formula	system	theory	remark	Bader charge on O in the ground state [e]	Bader charge of O with the core hole (hole charge included) [e]	increase in the adsorbate's Bader electron population with the core hole (an overestimate of the charge transfer)
α-cristobalite SiO2(101) with 4.9 single silanols per nm²	O atom (in C4H10AlO4; bonded to O and C; accepting an H bond from O) of the adsorbed product of the step O-AlMe(OiPr)* + O3 → O-Al(OiPr)(CH2-OOOH)* (earlier: AlMe2(OiPr) monomer binds at O-H and loses Me as CH4), coverage 0.61 per nm²	r2SCAN on r2SCAN+rVV10 geometries	the product may have lower forms	-0.52	-0.28	0.12